Within HSE06 on r2SCAN geometries, an O atom (bonded to 1 In and 3 Zn; 2.49 Å from the defect) at interstitial H (charge -1; as H on metal; nearest metals Zn at 1.6 Å, Zn at 1.7 Å, In at 2.3 Å, Ga at 3.3 Å and Zn at 3.5 Å) in a-InGaZnO4 (low density, 5.53 g/cc) (remark: such values missed their lab check; a learned potential made the glass; usually not the lowest form at this charge) is found to have a ¹⁷O NMR quadrupolar coupling parameter C_Q of -3.15 MHz.